First-principles data

BaSiO3 (P212121), (001) surface, 12.4 Å film / r2SCAN meta-GGA / surface energy: 0.47 J/m2
monoclinic GeSi3C3Sn (C2, No. 5) / r2SCAN meta-GGA / calculated largest eigenvalue gap in the neighborhood of the Fermi level: 0.546 eV / calculated energy gap between occupied and unoccupied states: 0.546 eV
tetragonal Na4PtO4 (I4/m, No. 87) / r2SCAN meta-GGA / density ρ: 4.968 g/cm³ / average distance from each atom to its closest neighbor: 2.088 Å / unit-cell parameter a: 7.095 Å / cell length c: 4.661 Å / average distance between Na and its 4 nearest neighbours: 2.327 Å
rhombohedral GaBPAs (R3m, No. 160), Sn-on-Ga substitution (Sn_Ga), ε_biaxial = -1.2%, strain plane (0001) in the ordered-cell basis, doping level 1/7 / LAK (remark: doubtful: it includes the strain energy of another functional's geometry) / ΔE_sub: 2.78 eV
tetragonal YCu4Al2(101) (I4/mmm, No. 139), 11.9 Å thin film / DFT (PBEsol) / vacuum work function: 4.73 eV
CaSnN2 (R-3m), (11-20) surface, 13.2 Å film / DFT (PBEsol) / conduction band minimum below the vacuum level: 3.42 eV
orthorhombic TaPt2(110) (Immm, No. 71), 11.4 Å thin film / r2SCAN+SOC / vacuum work function: 4.92 eV
rhombohedral TaBi6O12 (R-3, No. 148), neutral Bi self-interstitial (Bi_i), 38-atom host supercell / r2SCAN meta-GGA / electronic density of states near the Fermi level (within about 0.4 eV): 0.110 states/eV per atom
tetragonal Ni4AuAl3 (P4/mmm, No. 123), Pb-on-Al substitution (Pb_Al) (site 1 of 3), substitution level 1/12 / BLYP / electronic density of states near the Fermi level (within about 0.4 eV): 0.476 states/eV per atom
orthorhombic SrPdPt2O6 (Cmmm, No. 65), Cu-on-Pd substitution (Cu_Pd), substitution level 1/4 / DFT (PBEsol) (remark: doubtful: the moment doesn't fit the electron count, so bands are partly filled on this k-mesh) / electronic density of states near the Fermi level (within about 0.4 eV): 0.223 states/eV per atom / spin polarization ratio near the Fermi energy: -7.10 % / M_tot per cell: 0.747 μ_B / maximum atom-resolved spin moment: 0.345 μ_B
monoclinic RuCu5(100) (C2/m, No. 12), 11.5 Å thin film / r2SCAN meta-GGA / electronic density of states near the Fermi level (within about 0.2 eV): 0.506 states/eV per atom
ScZn3GaO6 (R3m), neutral Ga-on-Zn antisite (site 3 of 3), 33-atom cell, from the pure elements / SevenNet-0 (machine-learned potential) / energy of formation: -0.08 eV
α-diarsenic tritelluride (C2/m, No. 12) / HSE06 hybrid DFT / calculated largest eigenvalue gap in the neighborhood of the Fermi level: 0.765 eV / calculated energy gap between occupied and unoccupied states: 0.765 eV; vs experiment: band gap 1.0 eV (298 K)
tetragonal ScNiGa5 (P4/mmm, No. 123), neutral Ni monovacancy (V_Ni), 28-atom host supercell / r2SCAN meta-GGA / mean outward relaxation of the nearest neighbours around the defect: -0.099 Å / maximum change in position of a host atom: 0.100 Å
Y4Ag (I4/mmm), (101) surface, 3.5 Å film / WC / vacuum work function: 2.36 eV
monoclinic Mg2CdZnSe4 (Cm, No. 8), neutral Se monovacancy (V_Se) (next to 1 Cd, 2 Mg and 1 Zn), 32-atom host supercell / HSE06 hybrid DFT / mean outward relaxation of the nearest neighbours around the defect: -0.210 Å / maximum change in position of a host atom: 1.058 Å